When an O atom (neighbours Ga at 1.85 Å (which has 4 O), Ga at 1.91 Å (5 O), Ga at 1.96 Å (5 O); 2.31 Å from the defect) at an O vacancy (charge +2; the missing O was bonded to 4 Ga; nearest metals Ga at 2.1 Å, Ga at 2.2 Å, Ga at 2.3 Å, Ga at 2.5 Å and Ga at 3.4 Å) in amorphous Ga2O3 (1 eV broadening, energy scale calibrated to ZnO's measured peak) is calculated with LAK with a full core hole on r²SCAN geometries (remark: such values missed their lab check; a learned potential made the glass), the O K-edge absorption onset at a cross section of 0.25 Mb is 532.52 eV, the E_centroid (O K-edge XAS, 528–548 eV) is 538.83 eV, the O K-edge XAS peak position (1st of 4 peaks) is 533.6 eV, the energy of the 2nd of 4 peaks in the O K-edge XANES is 535.4 eV, the O K-edge XAS peak energy E_peak (3rd of 4) is 537.2 eV and the O K-edge XAS peak position (4th of 4 peaks) is 541.7 eV.

When a Cl atom (in AlCl2; bonded to Al) of the adsorbed product of the step AlCl3 → AlCl2* + Cl* on bare (111)-oriented copper surface (coverage 1.14 per nm²) is calculated with r²SCAN ΔSCF on r²SCAN+rVV10 geometries (remark: its lab check passed, but had no case like this; the product may have lower forms), the BE(Cl 2p3/2) relative to the Fermi edge with single-line experimental calibration is 198.62 eV.

When substitutional Ir on the Al site (Ir(Al)) in alpha-aluminium oxide (charge +1, spin 1/2, about C3 symmetry, nucleus: O with 3 Al at 1.85 to 2.01 Å and 1 Ir at 1.97 Å, 1.97 Å from the atom with the most spin, mean of 3 alike) is calculated with PBEsol on HSE06 geometries, the Fermi contact hyperfine coupling a_iso of ¹⁷O is -3.62 MHz, the ¹⁷O anisotropic hfi parameter (A∥ − a)/2 is -10.8 MHz, the C_Q(¹⁷O) is -4.57 MHz and the integrated spin magnetization in the atom's Voronoi volume is 0.066 electrons.

When the reaction Si-H* + La(iPrCp)3 → Si-La(iPrCp)2* + iPrCpH (ligand exchange on a hydrogen-ended surface) on 2×1-reconstructed Si(100) surface with each dimer atom capped by a single hydrogen atom (1.18 nm² cell) is calculated with transition-state theory on r²SCAN+rVV10 (remark: not checked against measurements; crowded by its periodic images; the products lie above the transition state), the log10(k/s⁻¹) from the adsorbed state at 100 °C is -2.8, the log10(k/s⁻¹) from the adsorbed state at 200 °C is 0.5, the log10(k/s⁻¹) from the adsorbed state at 300 °C is 2.7 and the log10(k/s⁻¹) from the adsorbed state at 400 °C is 4.2.

When Ir(MeCp)(chd) adsorbed on Ir(211) precovered with 5.5 H per nm² (1.82 nm² cell, chd: 1,3-cyclohexadiene) is calculated with rev-vdW-DF2 (remark: an adsorbate's ring lies on the surface, and has nearly left its metal), the Bader charge on the adsorbate (net) is -0.17 e, the ΔΦ (after minus before adsorption) is -1.13 eV and the highest adsorbate normal-mode frequency (harmonic approximation) is 3076 1/cm.

When the complex formed by a N vacancy defect and substitutional Sc on the Al site (Vac(N)–Sc(Al)) in 2H-aluminium nitride (charge -1, spin 1, about Cs symmetry, nucleus: Al with 3 N at 1.92 to 1.94 Å, 2.87 Å from the atom with the most spin, mean of 2 alike) is calculated with PBEsol on HSE06 geometries (remark: the isotropic part lacks core polarization), the isotropic ²⁷Al HFCC is 128 MHz and the axial part b of the aluminum-27 hyperfine interaction (A∥ = A_iso + 2b) is 8.13 MHz.

We ran r2SCAN on an O atom (bonded to 4 Zn; 2.61 Å from the defect) at an O vacancy holding two H (charge +2; as one H on metal and a hydroxyl; the missing O was bonded to 1 In and 3 Zn; nearest metals Zn at 1.9 Å, Zn at 2.0 Å, In at 2.2 Å, Zn at 2.2 Å and Zn at 2.8 Å) in amorphous In-Zn-O with In:Zn = 1:2 (remark: not checked against measurements; a learned potential made the glass; without the cell's charged background, about 0.2 eV higher per unit of positive charge; with the core hole its sign may differ) and found that its initial-state O 1s core-level binding energy shift relative to the O average in the defect-free film is 0.26 eV and its O 1s binding energy shift in the initial-state approximation, relative to the same atom without the defect is -0.12 eV.

We ran ωB97M-V/SMD//B3LYP-D4 with 12 explicit outer waters on [Fe(H3SiO4)2(H2O)4] in water (octahedral, quintet, ligand bound by 2 O, protonated at O ×6; ligand, in any protonation state: silicate) and found that its total IAO charge on the outer water molecules is 0.08 e.